Calculated properties

| compound | symmetry | system | method | remark | result |
|---|---|---|---|---|---|
| intermetallic La₂Au | Pnma | r2SCAN structure, axes b < a < c | r2SCAN + Boltzmann transport with a constant relaxation time | this method missed its lab check on Hall coefficients for a constant mean free path; a component's sign depends on the scattering that is assumed; so anisotropic that a polycrystal's value can lie far from the mean | weak-field ordinary Hall coefficient at 295 K with the magnetic field along the a axis 2.48 ×10⁻¹⁰ m³/C; low-field Hall coefficient R0 for H ∥ b at T = 295 K 5.86 ×10⁻¹⁰ m³/C; initial slope dρ_H/dB of the ordinary Hall resistivity at 295 K for B ∥ c (negative if electron-like) 0.213 ×10⁻¹⁰ m³/C; orientationally averaged weak-field ordinary Hall coefficient at 295 K 2.85 ×10⁻¹⁰ m³/C |
| gaseous TaI3 | - | name: tantalum triiodide | B2GP-PLYP-D3(BJ)//ωB97X-D3(BJ) | not checked against measurements; a ground state's spin is unsure; probably a little low, as the bonds to iodine come out too short | vertical electron affinity EA_v 1.61 eV |
| Y-substituted wurtzite GaN (8.33% cation-site substitution) | - | (0001) film at +1% biaxial strain, one quasi-random Ga44Y4N48 cell, lowest unconstrained path found for polarization reversal in 48 formula units | HSE06 on r2SCAN+rVV10 geometries | - | calculated VBM–CBM gap (at the transition state) 2.9 eV |
| alpha-silicon nitride | - | Ag incorporated on the Si sublattice, on the 6c site with 4 N neighbours at a mean 1.74 Å | r2SCAN meta-GGA | - | Bader charge of the Ag atom in charge state -2 0.72 e; Bader charge of the Ag atom in charge state -3 0.48 e |
| gas-phase reaction SiH3Et → SiH3 + Et | - | - | a collision-limit estimate on r2SCAN-D4//PBE0-D3(BJ) | not checked against measurements | upper-limit estimate of log10(k∞ / s⁻¹) at T = 200 °C -16.2; upper-limit estimate of log10(k∞ / s⁻¹) at T = 300 °C -10.1; upper-limit estimate of log10(k∞ / s⁻¹) at T = 400 °C -5.8 |
| rhodium | Fm3̄m | zinc on the rhodium sublattice at the γus configuration for (111) slip by 1/6[112̄] | r2SCAN meta-GGA | not checked against measurements | segregation energy at the site closest to the fault plane (negative = bound) -0.104 eV; Δγ per 1% of sites (dilute random solution estimate) -5.6 mJ/m² |
| Ge(100)-(2×1), with one H on each dimer atom | - | etch step (*Ge)2(*GeH)GeF + HF(g) + HF(g) → (*Ge)2GeF2 + *GeH2 + HF(g) (HF breaking the Ge-Ge dimer bond, with a second HF as the proton's relay), 1.28 nm² cell | r2SCAN+rVV10 | - | ZPE correction to Ea (adsorbed state → TS) -0.08 eV; ZPE(TS) − ZPE(separated reactants) 0.07 eV; ZPE correction to the coadsorption energy of both molecules before reaction 0.15 eV; ZPVE term in ΔEr (sep. reactants → sep. products) 0.01 eV |
| the gas-phase reaction Al(N(CH3)2)(C2H5)2 → Al(C2H5)2 + N(CH3)2 | - | - | a collision-limit estimate on ωB97M-V//PBE0-D3(BJ) with Lindemann falloff | not checked against measurements | log₁₀ kub (s⁻¹), upper bound at T = 300 °C and p(N₂) = 100 Pa -16.8 |
| bare Ru(101̄0) surface | - | reaction BuSH → C4H9S* + H* (by C-H scission; BuSH = butanethiol), 0.92 nm² cell | r2SCAN+rVV10 | its electronic state is in doubt; r2SCAN+rVV10's magnetism here may be an artefact | q_Bader of the reacting Ru atom at the transition state 0.10 e; q_Bader of the reacting C atom at the transition state -0.17 e; q_Bader of the reacting H atom at the transition state -0.06 e |
| a-HfO₂ (6.7 OH/nm²) | - | acetylacetone (enol) adsorbed, 1.19 nm² cell, gas at 10 Pa | transition-state theory on ωB97M-V//r2SCAN+rVV10 | not checked against measurements; one patch of a glass that a learned potential made | log10 of the equilibrium fractional coverage by the intact molecule at 250 °C, ignoring reactions -0.4 |
| the gas-phase ion-pair formation e⁻ + WO2 → WO⁺ + O⁻ + e⁻ | - | - | PBE0-D3(BJ)//ωB97X-D3(BJ) | not checked against measurements | 0 K thermochemical limit for the reaction 13.12 eV |
| β-PbF₂(111) slab | - | reaction Pb(CH3)* + F* → Pb vacancy + PbF(CH3)(g) at a top Pb atom (originally bonded to 7 F), 1.35 nm² cell | RPBE//r2SCAN+rVV10 | not checked against measurements; the vacancy's form may be peculiar to r2SCAN+rVV10 | etch product desorption energy 0.47 eV |
| a C dangling bond (backed by three Si) near the interface of SiO2 on the polar faces of 4H-SiC | - | 1.0 Å into the 4H-SiC from interface 2, the C face, (000-1), of 4H-SiC against SiO2, Fermi level at the VBM of 4H-SiC, against H2 molecules | HSE06 hybrid DFT | one site in one model; not checked against measurements | E_form(q = +1) with respect to the H-passivated site 2.38 eV; E_form(q = 0) with respect to the H-passivated site 2.19 eV; E_form(q = -1) with respect to the H-passivated site 3.95 eV |
| a-InGaZnO₄ (low density, 5.24 g/cc) | - | Ga atom (bonded to 4 O at 1.83 to 1.86 Å), defect-free, quenched sample 7 | HSE06 on r2SCAN geometries | such values missed their lab check; a learned potential made the glass | C_Q (e²qQ/h) of ⁷¹Ga 13.2 MHz |
| pristine Ir(111) | - | Pt atom (bonded to 6 C) of intact adsorbed Pt(MeCp)Me3, coverage 0.98 per nm² | r2SCAN+rVV10 | - | shortest Pt–C bond length 2.03 angstrom; longest Pt–C bond length 2.50 angstrom; height h above the top non-H atom of the adsorbate-free slab 4.5 angstrom |
| silicon | Fd3̄m | ordered B-for-Si substitution (1 per 8 Si sites), neutral Si7B cell of symmetry P-43m, in tension along [111], other stresses relaxed | RPBE | - | true stress at 1% elongation 1.38 GPa; true stress at 2.5% elongation 3.43 GPa; true stress at 5% elongation 6.66 GPa; true stress at 7.5% elongation 10.5 GPa; true stress at 10% elongation 14.0 GPa; true stress at 12.5% elongation 17.0 GPa |